Computed values

Crystal  Case  Method  Remark  per-molecule reaction energy ΔE_r (from the uncoated surface and gaseous reactant, ΔE_r < 0 favorable) [eV]  Area-normalised energy of reaction between the uncoated substrate and the vapour (negative when exothermic) [eV/nm²]  φ (uncoated substrate) [eV]
bare Cu(111)  ordered monolayer of the phosphonic acid C11H26NO3P (R-PO(OH)2 → RPO3H* + ½ H2, R = 11-aminoundecyl), 5.21 molecules per nm², 2 per cell  rev-vdW-DF2  not checked against measurements  -2.24  -11.7  5.07